chalcopyrite-type LiPN₂ was studied in Boltzmann equation in r2SCAN, where its r2SCAN BTE coherent share of κ_lat at 300 K equals 0.93 %, its κL,max/κL,min at 300 K (r2SCAN, BTE) equals 1.11, its lattice contribution to the thermal conductivity along the least conducting axis at 300 K, calculated by solving the BTE with the r²SCAN functional equals 42.30 W/m-K, its r2SCAN BTE mode-averaged phonon linewidth normalized by frequency at 300 K equals 0.51 %, its lattice thermal conductivity (κxx + κyy + κzz)/3 at 300 K (r2SCAN, BTE) equals 43.82 W/m-K and its direction-averaged κL (r2SCAN, 300 K, 20 nm grains) equals 11.74 W/m-K.
Experimentally, ZnSe (F-43m) has a thermal conductivity of 18 W/(m K) (300 K, CVD material). Within Boltzmann equation in r2SCAN+rVV10, zinc selenide in P6₂22 is found to have a r2SCAN BTE coherent share of κ_lat at 300 K of 4.49 %, a κL,max/κL,min at 300 K (r2SCAN, BTE) of 1.05, a lattice contribution to the thermal conductivity along the least conducting axis at 300 K, calculated by solving the BTE with the r²SCAN functional of 5.63 W/m-K, a r2SCAN BTE mode-averaged phonon linewidth normalized by frequency at 300 K of 2.15 % and a lattice thermal conductivity (κxx + κyy + κzz)/3 at 300 K (r2SCAN, BTE) of 5.73 W/m-K.
Li2ZnGeO4 in Pc was studied in Boltzmann equation in r2SCAN, where its r2SCAN BTE coherent share of κ_lat at 300 K equals 1.68 %, its κL,max/κL,min at 300 K (r2SCAN, BTE) equals 1.23, its minimum over directions of the r2SCAN lattice thermal conductivity (LTC) at 300 K equals 12.4 W/m-K, its r2SCAN BTE mode-averaged phonon linewidth normalized by frequency at 300 K equals 1.09 % and its lattice thermal conductivity (κxx + κyy + κzz)/3 at 300 K (r2SCAN, BTE) equals 13.56 W/m-K.
Within Boltzmann equation in r2SCAN, Ba2 Hf7 O16 in R-3 is found to have a r2SCAN BTE coherent share of κ_lat at 300 K of 13.99 %, a κL,max/κL,min at 300 K (r2SCAN, BTE) of 1.56, a minimum over directions of the r2SCAN lattice thermal conductivity (LTC) at 300 K of 3.93 W/m-K, a r2SCAN BTE mode-averaged phonon linewidth normalized by frequency at 300 K of 2.67 % and a lattice thermal conductivity (κxx + κyy + κzz)/3 at 300 K (r2SCAN, BTE) of 4.67 W/m-K.
When ZnAl2O4 (Fd-3m) is measured, the thermal conductivity is 27.3 W/(m K) (ceramic, 97.0% dense, xenon flash). ZnAl2O4 spinel in Fd-3m was studied in Boltzmann equation in r2SCAN, where its r2SCAN BTE coherent share of κ_lat at 300 K equals 3.00 %, its κL,max/κL,min at 300 K (r2SCAN, BTE) equals 1.00, its lattice contribution to the thermal conductivity along the least conducting axis at 300 K, calculated by solving the BTE with the r²SCAN functional equals 29.16 W/m-K, its r2SCAN BTE mode-averaged phonon linewidth normalized by frequency at 300 K equals 0.80 %, its lattice thermal conductivity (κxx + κyy + κzz)/3 at 300 K (r2SCAN, BTE) equals 29.16 W/m-K and its direction-averaged κL (r2SCAN, 300 K, 20 nm grains) equals 8.6 W/m-K.
Hf1 S3 Sn1 in Pnma was studied in Boltzmann equation in r2SCAN+rVV10, where its r2SCAN BTE coherent share of κ_lat at 300 K equals 6.00 %, its κL,max/κL,min at 300 K (r2SCAN, BTE) equals 6.28, its lattice contribution to the thermal conductivity along the least conducting axis at 300 K, calculated by solving the BTE with the r²SCAN functional equals 0.73 W/m-K, its r2SCAN BTE mode-averaged phonon linewidth normalized by frequency at 300 K equals 2.70 % and its lattice thermal conductivity (κxx + κyy + κzz)/3 at 300 K (r2SCAN, BTE) equals 2.09 W/m-K.
Lu1 O1 P1 Zn1 in R-3m was studied in Boltzmann equation in r2SCAN, where its r2SCAN BTE coherent share of κ_lat at 300 K equals 2.94 %, its κL,max/κL,min at 300 K (r2SCAN, BTE) equals 1.76, its lattice contribution to the thermal conductivity along the least conducting axis at 300 K, calculated by solving the BTE with the r²SCAN functional equals 4.18 W/m-K, its r2SCAN BTE mode-averaged phonon linewidth normalized by frequency at 300 K equals 2.02 % and its lattice thermal conductivity (κxx + κyy + κzz)/3 at 300 K (r2SCAN, BTE) equals 6.30 W/m-K.
ordered Cd₀.₅Zn₀.₅SnAs₂ in I-4 was studied in Boltzmann equation in r2SCAN+rVV10, where its r2SCAN BTE coherent share of κ_lat at 300 K equals 0.98 %, its κL,max/κL,min at 300 K (r2SCAN, BTE) equals 1.00, its lattice contribution to the thermal conductivity along the least conducting axis at 300 K, calculated by solving the BTE with the r²SCAN functional equals 10.27 W/m-K, its r2SCAN BTE mode-averaged phonon linewidth normalized by frequency at 300 K equals 1.29 % and its mean phonon thermal conductivity κph at 300 K calculated using r2SCAN with van der Waals corrections equals 10.28 W/m-K.
Within Boltzmann equation in r2SCAN+rVV10, K1 P1 Se5 Ti1 in C2/m is found to have a r2SCAN BTE coherent share of κ_lat at 300 K of 20.87 %, a κL,max/κL,min at 300 K (r2SCAN, BTE) of 2.35, a lattice contribution to the thermal conductivity along the least conducting axis at 300 K, calculated by solving the BTE with the r²SCAN functional of 0.40 W/m-K, a r2SCAN BTE mode-averaged phonon linewidth normalized by frequency at 300 K of 5.44 % and a lattice thermal conductivity (κxx + κyy + κzz)/3 at 300 K (r2SCAN, BTE) of 0.61 W/m-K.
Within Boltzmann equation in r2SCAN, chalcopyrite CuAlS2 in I-42d is found to have a r2SCAN BTE coherent share of κ_lat at 300 K of 2.00 %, a κL,max/κL,min at 300 K (r2SCAN, BTE) of 1.03, a minimum over directions of the r2SCAN lattice thermal conductivity (LTC) at 300 K of 6.90 W/m-K, a r2SCAN BTE mode-averaged phonon linewidth normalized by frequency at 300 K of 2.40 % and a lattice thermal conductivity (κxx + κyy + κzz)/3 at 300 K (r2SCAN, BTE) of 7.05 W/m-K.
Al1 H7 Sr2 in C2/c was studied in Boltzmann equation in r2SCAN, where its r2SCAN BTE coherent share of κ_lat at 300 K equals 9.50 %, its lattice thermal conductivity anisotropy κ_max/κ_min at 300 K (r2SCAN) equals 1.39, its minimum over directions of the r2SCAN lattice thermal conductivity (LTC) at 300 K equals 2.78 W/m-K, its r2SCAN average phonon linewidth-to-frequency ratio at 300 K equals 3.0 % and its lattice thermal conductivity (κxx + κyy + κzz)/3 at 300 K (r2SCAN, BTE) equals 3.22 W/m-K.
Hg2 S1 Te2 Zn1 in Cmc2₁ was studied in Boltzmann equation in r2SCAN+rVV10, where its r2SCAN BTE coherent share of κ_lat at 300 K equals 14.86 %, its κL,max/κL,min at 300 K (r2SCAN, BTE) equals 1.09, its lattice contribution to the thermal conductivity along the least conducting axis at 300 K, calculated by solving the BTE with the r²SCAN functional equals 0.56 W/m-K, its r2SCAN BTE mode-averaged phonon linewidth normalized by frequency at 300 K equals 6.04 % and its lattice thermal conductivity (κxx + κyy + κzz)/3 at 300 K (r2SCAN, BTE) equals 0.59 W/m-K.
Cu1 S2 Y1 in Pnma was studied in Boltzmann equation in r2SCAN, where its r2SCAN BTE coherent share of κ_lat at 300 K equals 12.46 %, its κL,max/κL,min at 300 K (r2SCAN, BTE) equals 1.36, its lattice contribution to the thermal conductivity along the least conducting axis at 300 K, calculated by solving the BTE with the r²SCAN functional equals 1.49 W/m-K, its r2SCAN BTE mode-averaged phonon linewidth normalized by frequency at 300 K equals 5.72 % and its lattice thermal conductivity (κxx + κyy + κzz)/3 at 300 K (r2SCAN, BTE) equals 1.75 W/m-K.
Within Boltzmann equation in r2SCAN, Ag2ZnSnS4 in I-4 is found to have a r2SCAN BTE coherent share of κ_lat at 300 K of 12.35 %, a κL,max/κL,min at 300 K (r2SCAN, BTE) of 1.15, a lattice contribution to the thermal conductivity along the least conducting axis at 300 K, calculated by solving the BTE with the r²SCAN functional of 0.77 W/m-K, a r2SCAN BTE mode-averaged phonon linewidth normalized by frequency at 300 K of 3.44 %, a lattice thermal conductivity (κxx + κyy + κzz)/3 at 300 K (r2SCAN, BTE) of 0.85 W/m-K and a direction-averaged κL (r2SCAN, 300 K, 20 nm grains) of 0.52 W/m-K.
ordered Mg₀.₅Cd₀.₅Te in P-4m2 was studied in Boltzmann equation in r2SCAN+rVV10, where its r2SCAN BTE coherent share of κ_lat at 300 K equals 0.90 %, its κL,max/κL,min at 300 K (r2SCAN, BTE) equals 1.14, its lattice thermal conductivity along the least conductive direction at 300 K (dispersion-corrected r2SCAN) equals 4.85 W/m-K, its r2SCAN BTE mode-averaged phonon linewidth normalized by frequency at 300 K equals 1.33 % and its lattice thermal conductivity (κxx + κyy + κzz)/3 at 300 K (r2SCAN, BTE) equals 5.29 W/m-K.
Ca1 F6 Ge1 in R-3 was studied in Boltzmann equation in r2SCAN, where its r2SCAN BTE coherent share of κ_lat at 300 K equals 23.90 %, its lattice thermal conductivity anisotropy κ_max/κ_min at 300 K (r2SCAN) equals 1.16, its minimum over directions of the r2SCAN lattice thermal conductivity (LTC) at 300 K equals 1.44 W/m-K, its r2SCAN average phonon linewidth-to-frequency ratio at 300 K equals 5.8 % and its lattice thermal conductivity (κxx + κyy + κzz)/3 at 300 K (r2SCAN, BTE) equals 1.52 W/m-K.
ilmenite-type zinc metagermanate was studied in Boltzmann equation in r2SCAN, where its r2SCAN BTE coherent share of κ_lat at 300 K equals 3.87 %, its κL,max/κL,min at 300 K (r2SCAN, BTE) equals 1.49, its lattice contribution to the thermal conductivity along the least conducting axis at 300 K, calculated by solving the BTE with the r²SCAN functional equals 7.15 W/m-K, its r2SCAN BTE mode-averaged phonon linewidth normalized by frequency at 300 K equals 1.80 % and its κl,avg at T = 300 K (r²SCAN) equals 9.49 W/m-K.
ordered CuAlSe₁.₅S₀.₅ in C2 was studied in Boltzmann equation in r2SCAN, where its r2SCAN BTE coherent share of κ_lat at 300 K equals 1.67 %, its κL,max/κL,min at 300 K (r2SCAN, BTE) equals 1.09, its minimum over directions of the r2SCAN lattice thermal conductivity (LTC) at 300 K equals 5.54 W/m-K, its r2SCAN BTE mode-averaged phonon linewidth normalized by frequency at 300 K equals 2.33 % and its lattice thermal conductivity (κxx + κyy + κzz)/3 at 300 K (r2SCAN, BTE) equals 5.75 W/m-K.
cubic magnesium peroxide was studied in Boltzmann equation in r2SCAN, where its r2SCAN BTE coherent share of κ_lat at 300 K equals 2.00 %, its κL,max/κL,min at 300 K (r2SCAN, BTE) equals 1.00, its lattice contribution to the thermal conductivity along the least conducting axis at 300 K, calculated by solving the BTE with the r²SCAN functional equals 39.42 W/m-K, its r2SCAN BTE mode-averaged phonon linewidth normalized by frequency at 300 K equals 0.80 % and its κl,avg at T = 300 K (r²SCAN) equals 39.4 W/m-K.
Within Boltzmann equation in r2SCAN+rVV10, CaAs2O6 in P-31m is found to have a r2SCAN BTE coherent share of κ_lat at 300 K of 1.73 %, a κL,max/κL,min at 300 K (r2SCAN, BTE) of 2.62, a lattice contribution to the thermal conductivity along the least conducting axis at 300 K, calculated by solving the BTE with the r²SCAN functional of 8.82 W/m-K, an average frequency-normalised phonon broadening at 300 K from r2SCAN including dispersion interactions of 0.8 % and a mean phonon thermal conductivity κph at 300 K calculated using r2SCAN with van der Waals corrections of 18.37 W/m-K.
Within Boltzmann equation in r2SCAN+rVV10, hafnium diselenide in P-3m1 is found to have a r2SCAN BTE coherent share of κ_lat at 300 K of 0.83 %, a κL,max/κL,min at 300 K (r2SCAN, BTE) of 5.17, a lattice thermal conductivity along the least conductive direction at 300 K (dispersion-corrected r2SCAN) of 2.22 W/m-K, an average frequency-normalised phonon broadening at 300 K from r2SCAN including dispersion interactions of 2.8 % and a lattice thermal conductivity (κxx + κyy + κzz)/3 at 300 K (r2SCAN, BTE) of 8.39 W/m-K.
Within Boltzmann equation in r2SCAN, B2 Ga1 O6 Sc1 in R-3 is found to have a r2SCAN BTE coherent share of κ_lat at 300 K of 2.40 %, a κL,max/κL,min at 300 K (r2SCAN, BTE) of 1.19, a lattice contribution to the thermal conductivity along the least conducting axis at 300 K, calculated by solving the BTE with the r²SCAN functional of 12.77 W/m-K, a r2SCAN BTE mode-averaged phonon linewidth normalized by frequency at 300 K of 1.14 % and a lattice thermal conductivity (κxx + κyy + κzz)/3 at 300 K (r2SCAN, BTE) of 14.39 W/m-K.
Within Boltzmann equation in r2SCAN+rVV10, Gd1 Sn1 Te1 in P4/nmm is found to have a r2SCAN BTE coherent share of κ_lat at 300 K of 3.00 % and a r2SCAN BTE mode-averaged phonon linewidth normalized by frequency at 300 K of 1.20 %.
As1 Mg2 N3 in Cmc2₁ was studied in Boltzmann equation in r2SCAN, where its r2SCAN BTE coherent share of κ_lat at 300 K equals 0.62 %, its κL,max/κL,min at 300 K (r2SCAN, BTE) equals 1.24, its lattice contribution to the thermal conductivity along the least conducting axis at 300 K, calculated by solving the BTE with the r²SCAN functional equals 39.51 W/m-K, its r2SCAN BTE mode-averaged phonon linewidth normalized by frequency at 300 K equals 0.62 %, its lattice thermal conductivity (κxx + κyy + κzz)/3 at 300 K (r2SCAN, BTE) equals 43.24 W/m-K and its direction-averaged κL (r2SCAN, 300 K, 20 nm grains) equals 10.43 W/m-K.